An O atom (bonded to 3 In; 3.32 Å from the defect) at interstitial H (charge +1; as a hydroxyl; nearest metals In at 2.3 Å, Zn at 2.5 Å, In at 2.6 Å, In at 2.6 Å and In at 2.9 Å) in amorphous InZnO_x (In/Zn = 1/1) was studied in HSE06 on r²SCAN geometries (remark: such values missed their lab check; a learned potential made the glass), where its electric quadrupole coupling constant C_Q of the O-17 nucleus equals 5.18 MHz.
Within r²SCAN with semicore states, an O atom (bonded to 1 In and 3 Zn at 1.96 to 2.12 Å) in amorphous InZnO_x (In/Zn = 1/3) (quenched, defect-free, sample ID 1) (remark: such values missed their lab check; a learned potential made the glass) is found to have an electric quadrupole coupling constant C_Q of the O-17 nucleus of 1.22 MHz.
An O atom (bonded to 1 Ga and 2 Zn; 3.18 Å from the defect) at an O vacancy (charge 0; the missing O was bonded to 1 In, 1 Ga and 2 Zn; nearest metals Zn at 1.6 Å, In at 1.9 Å, Zn at 2.3 Å, Ga at 2.5 Å and Zn at 3.2 Å) in a-InGaZnO (In:Ga:Zn = 1:1:2) was studied in DFT-r2SCAN (remark: such values missed their lab check; a learned potential made the glass; it may ionize in a larger cell; includes a lasting rearrangement of the glass), where its electric quadrupole coupling constant C_Q of the O-17 nucleus equals 5.89 MHz and its quadrupolar asymmetry parameter ηQ equals 0.04.
An O atom (bonded to 2 In and 1 Ga at 1.80 to 2.09 Å) in a-InGaZnO (In:Ga:Zn = 1:3:2) (quenched, defect-free, sample ID 4) was studied in DFT-r2SCAN (remark: such values missed their lab check; a learned potential made the glass), where its electric quadrupole coupling constant C_Q of the O-17 nucleus equals 4.39 MHz and its quadrupolar asymmetry parameter ηQ equals 0.23.
An O atom (bonded to 2 In and 1 Ga; 3.95 Å from the defect) at an O vacancy holding one H (charge -1; as H on metal; the missing O was bonded to 3 In and 1 Ga; nearest metals In at 1.6 Å, In at 1.7 Å, In at 2.5 Å, In at 3.3 Å and In at 3.4 Å) in a-InGaZnO (In:Ga:Zn = 4:1:1) was studied in HSE06 on r²SCAN geometries (remark: such values missed their lab check; a learned potential made the glass; it may ionize in a larger cell; metals trap two of the electrons, and in HSE06 such forms are almost never as stable as charge +1), where its electric quadrupole coupling constant C_Q of the O-17 nucleus equals 4.54 MHz.
An O atom (bonded to 1 In, 1 Ga and 2 Zn; 2.66 Å from the defect) at interstitial H (charge +1; as a hydroxyl; nearest metals In at 2.5 Å, Ga at 2.5 Å, Zn at 2.5 Å, In at 2.5 Å and In at 3.0 Å) in InGaZnO4 in the amorphous state was studied in LAK on r²SCAN geometries (remark: such values missed their lab check; a learned potential made the glass), where its electric quadrupole coupling constant C_Q of the O-17 nucleus equals -2.01 MHz.
An O atom (neighbours Ga at 1.86 Å (which has 4 O), In at 2.25 Å (4 O), Zn at 2.25 Å (4 O), In at 2.29 Å (6 O); 2.45 Å from the defect) at an O vacancy (charge 0; the missing O was bonded to 1 In, 1 Ga and 1 Zn; nearest metals Ga at 1.5 Å, In at 1.7 Å, Zn at 2.0 Å, Ga at 3.1 Å and Zn at 3.5 Å) in a-InGaZnO (In:Ga:Zn = 2:1:1) was studied in DFT-r2SCAN (remark: such values missed their lab check; a learned potential made the glass), where its electric quadrupole coupling constant C_Q of the O-17 nucleus equals -2.66 MHz and its quadrupolar asymmetry parameter ηQ equals 0.74.
An O atom (bonded to 1 Ga and 3 Zn; 3.52 Å from the defect) at interstitial H (charge +1; as a hydroxyl; nearest metals Zn at 2.5 Å, Zn at 2.5 Å, In at 2.6 Å, Zn at 2.7 Å and In at 2.7 Å) in a-InGaZnO (In:Ga:Zn = 1:1:4) was studied in HSE06 on r²SCAN geometries (remark: such values missed their lab check; a learned potential made the glass; includes a lasting rearrangement of the glass), where its electric quadrupole coupling constant C_Q of the O-17 nucleus equals -3.99 MHz.
Within HSE06 on r²SCAN geometries, an O atom (bonded to 1 Ga and 2 Zn; 2.98 Å from the defect) at interstitial H (charge +1; as a hydroxyl; nearest metals Zn at 2.4 Å, In at 2.4 Å, Zn at 2.6 Å, Ga at 2.7 Å and Zn at 2.9 Å) in amorphous In-Ga-Zn oxide (In:Ga:Zn = 2:2:1) (remark: such values missed their lab check; a learned potential made the glass) is found to have an electric quadrupole coupling constant C_Q of the O-17 nucleus of 4.15 MHz.
Within LAK on r²SCAN geometries, an O atom (bonded to 3 Ga; 3.02 Å from the defect) at an O vacancy (charge +2; the missing O was bonded to 3 Ga; nearest metals Ga at 2.2 Å, Ga at 2.4 Å, Ga at 2.7 Å, Ga at 3.4 Å and Ga at 3.5 Å) in amorphous Ga2O3 (remark: such values missed their lab check; a learned potential made the glass) is found to have an electric quadrupole coupling constant C_Q of the O-17 nucleus of 4.64 MHz.
Within HSE06 on r²SCAN geometries, an O atom (bonded to 2 Ga and 1 Zn; 3.50 Å from the defect) at an O vacancy (charge +2; the missing O was bonded to 1 In and 2 Ga; nearest metals In at 1.8 Å, Ga at 2.1 Å, Ga at 2.9 Å, Zn at 3.2 Å and Ga at 3.3 Å) in amorphous In-Ga-Zn oxide (In:Ga:Zn = 1:2:1) (remark: such values missed their lab check; a learned potential made the glass) is found to have an electric quadrupole coupling constant C_Q of the O-17 nucleus of -2.69 MHz.
An O atom (bonded to 2 In and 1 Ga; 2.60 Å from the defect) at an O vacancy holding two H (charge 0; as two H on metals; the missing O was bonded to 1 In and 2 Ga; nearest metals Ga at 1.9 Å, Ga at 2.0 Å, In at 2.2 Å, In at 3.5 Å and Ga at 3.7 Å) in amorphous InGaO_x (In/Ga = 1/1) was studied in HSE06 on r²SCAN geometries (remark: such values missed their lab check; a learned potential made the glass), where its electric quadrupole coupling constant C_Q of the O-17 nucleus equals 5.35 MHz.